Calculated properties

When CuInGa4O8 [F-43m] is calculated with DFT-LDA, the net moment is 0.00 μB per atom.
When EuSnSeTe [R-3m] is calculated with AM05+U+SOC, the net moment is 1.74 μB per atom.
When Fe2CoMn2Ni [P4mm] (using the Fe2CoPt2Ni cell parameters) is calculated with r2SCAN meta-GGA, the net moment is 2.64 μB per atom.
We ran r2SCAN meta-GGA on RbFeSe2 [C2/c] (biaxially strained by +0.8% in the (010) plane) and found that its net moment is 0.00 μB per atom.